AgIn4Ga2 (space group Cc, no. 9) was studied in DFT (r2SCAN), where its Ga 4s PDOS per atom integrated over occupied states equals 1.2, its Ga 4s-band center vs. EF (occupied states) equals -6.13 eV, its Ga 4p PDOS per atom integrated over occupied states equals 2.1 and its Ga 4p-band center vs. EF (occupied states) equals -3.43 eV. Within r²SCAN+rVV10, V3InSb5 (space group P6/mmm, no. 191) is found to have a V 3d PDOS per atom integrated over occupied states of 4.0, a V 3d-band center vs. EF (occupied states) of -1.87 eV, an In 5s PDOS per atom integrated over occupied states of 1.8, an In 5s-band center vs. EF (occupied states) of -4.57 eV, an In 5p PDOS per atom integrated over occupied states of 1.1 and a Sb 5s PDOS per atom integrated over occupied states of 1.7. Cs3IrF7 (space group P4/mbm, no. 127) was studied in DFT (r2SCAN), where its Cs 5p PDOS per atom integrated over occupied states equals 5.9, its occupied Cs 5p band center relative to the valence band maximum equals -6.74 eV, its Ir 5d PDOS per atom integrated over occupied states equals 6.4, its occupied Ir 5d band center relative to the valence band maximum equals -3.28 eV, its F 2p PDOS per atom integrated over occupied states equals 5.6 and its occupied F 2p band center relative to the valence band maximum equals -4.01 eV. Within DFT (r2SCAN), Nb2Fe3Ga (space group P6_3/mmc, no. 194) is found to have a Nb 4d PDOS per atom integrated over occupied states of 4.3, a Nb 4d-band center vs. EF (occupied states) of -2.26 eV, a Fe 3d PDOS per atom integrated over occupied states of 6.7, a Fe 3d-band center vs. EF (occupied states) of -2.67 eV, a Ga 4s PDOS per atom integrated over occupied states of 1.2 and a Ga 4s-band center vs. EF (occupied states) of -7.56 eV. Within DFT (r2SCAN), BiTiRuO6 (space group P312, no. 149) is found to have a Bi 6s PDOS per atom integrated over occupied states of 1.8, an occupied Bi 6s band center relative to the valence band maximum of -8.74 eV, a Bi 6p PDOS per atom integrated over occupied states of 1.1, an occupied Bi 6p band center relative to the valence band maximum of -4.78 eV, a Ti 3d PDOS per atom integrated over occupied states of 1.9 and an occupied Ti 3d band center relative to the valence band maximum of -4.22 eV. SmTe2 (space group P4/nmm) was studied in r²SCAN+rVV10, where its Sm 5d PDOS per atom integrated over occupied states equals 2.0, its Te 5s PDOS per atom integrated over occupied states equals 1.8, its Te 5s-band center vs. EF (occupied states) equals -11.61 eV, its Te 5p PDOS per atom integrated over occupied states equals 4.4 and its Te 5p-band center vs. EF (occupied states) equals -3.27 eV. Na2CaHgSb2 (space group Pmc2_1, no. 26) was studied in r²SCAN+rVV10, where its Hg 5d PDOS per atom integrated over occupied states equals 9.9, its occupied Hg 5d band center relative to the valence band maximum equals -7.58 eV, its Sb 5s PDOS per atom integrated over occupied states equals 1.8, its occupied Sb 5s band center relative to the valence band maximum equals -9.15 eV, its Sb 5p PDOS per atom integrated over occupied states equals 4.6 and its occupied Sb 5p band center relative to the valence band maximum equals -2.01 eV. Within DFT (r2SCAN), Ti4GaSi7 (space group I-4m2) is found to have a Si 3p PDOS per atom integrated over occupied states of 2.8 and a Si 3p-band center vs. EF (occupied states) of -4.21 eV. BaPtAl (space group Pnma) was studied in DFT (r2SCAN), where its Ba 5p PDOS per atom integrated over occupied states equals 6.0, its Ba 5p-band center vs. EF (occupied states) equals -13.75 eV, its Pt 5d PDOS per atom integrated over occupied states equals 9.3, its Pt 5d-band center vs. EF (occupied states) equals -3.41 eV, its Al 3p PDOS per atom integrated over occupied states equals 2.2 and its Al 3p-band center vs. EF (occupied states) equals -3.09 eV. Ta2Ni9Sn (space group P4/mmm) was studied in DFT (r2SCAN), where its Ta 5d PDOS per atom integrated over occupied states equals 4.1, its Ta 5d-band center vs. EF (occupied states) equals -4.09 eV, its Ni 3d PDOS per atom integrated over occupied states equals 8.8, its Ni 3d-band center vs. EF (occupied states) equals -2.64 eV, its Sn 5s PDOS per atom integrated over occupied states equals 1.4 and its Sn 5s-band center vs. EF (occupied states) equals -8.90 eV. Within r²SCAN+U, ZnVP2O7 (space group P-1, no. 2) is found to have an O 2p PDOS per atom integrated over occupied states of 4.9 and an occupied O 2p band center relative to the valence band maximum of -6.05 eV. Within DFT (r2SCAN), Mn2Ni9Bi (space group P4/mmm, no. 123) is found to have a Bi 6p PDOS per atom integrated over occupied states of 3.6 and a Bi 6p-band center vs. EF (occupied states) of -5.07 eV. BaSrBiF2 (space group I4mm, no. 107) was studied in r²SCAN+rVV10, where its F 2p PDOS per atom integrated over occupied states equals 5.7 and its F 2p-band center vs. EF (occupied states) equals -6.48 eV. ZrNi9Sb2 (space group P4/mmm, no. 123) was studied in DFT (r2SCAN), where its Sb 5p PDOS per atom integrated over occupied states equals 3.6 and its Sb 5p-band center vs. EF (occupied states) equals -5.49 eV. Within r²SCAN+U, ZnCoTe3O8 (space group C2, no. 5) is found to have a Te 5p PDOS per atom integrated over occupied states of 1.9, an occupied Te 5p band center relative to the valence band maximum of -4.59 eV, an O 2p PDOS per atom integrated over occupied states of 5.1 and an occupied O 2p band center relative to the valence band maximum of -3.27 eV. Within r²SCAN+U, Fr2Ti2O5 (space group C2/m, no. 12) is found to have a Ti 3d PDOS per atom integrated over occupied states of 2.0, an occupied Ti 3d band center relative to the valence band maximum of -2.13 eV, an O 2p PDOS per atom integrated over occupied states of 5.0 and an occupied O 2p band center relative to the valence band maximum of -1.47 eV.